When cesium titanium iodide [Fm-3m] (temperature: 300, carriers: electrons, doping: 19) is calculated with r2SCAN meta-GGA, the electrons' deformation potential is 0.2 eV, the electronic permittivity, as AMSET was given it is 4.6, the static permittivity, as AMSET was given it is 8.8, the polar phonon's effective energy is 15 meV and the longitudinal modulus, as AMSET was given it is 17 GPa.